Computed values

With r2SCAN+U, we obtain for AgCu(SeO4)2 in P-1 a local magnetic moment on Ag of 0.49 Bohr magnetons and a local magnetic moment on Cu of -0.74 Bohr magnetons.

With r²SCAN, we obtain for Mg₂Ir₂Sn in Immm a bare conduction-electron plasma energy E_p of 5.03 eV, a smallest principal Drude plasma energy ħω_p of 4.15 eV, a lowest plasmon excitation energy of 16.04 eV, a plasmonic FOM (−Re ε/Im ε) at 633 nm of 0.14, an α_s (opaque sample) of 46 % and a visible light transmittance of a 10 nm film of 34 %.

Calculations on MoNiB in Pnma with r²SCAN yield a L* value of 80, a colour parameter a* of 0.00, a CIELAB yellow-blue coordinate b* of 2 and a chroma (C*_ab) of 2.

Calculations on ScFeGe in Pnma with r²SCAN yield a worst-axis ρ_0λ of 27.2 ×10⁻¹⁶ Ω m².